{"compound": "the second intermediate in the aqueous oxidation of the Si-Sn bond of SiH2(OH)-SnH3 (a cluster model of SiGeSn) by H2O2", "system": "3 further explicit waters, etchant at 1 mol/L, multistep oxidation; at this point: adduct", "method": "B3LYP-D4/C-PCM", "Si–Sn distance to the leaving group [Å]": 2.582}